[r²SCAN, of the electrons alone, at long wavelengths] cubic protactinium iridium antimonide (Pa3Ir3Sb4) [I-43d]: optical birefringence = 0.000, n = 5.451
[r²SCAN, of the electrons alone, at long wavelengths] monoclinic Zr2ThGeO8 [Cm]: optical birefringence = 0.095, n = 2.131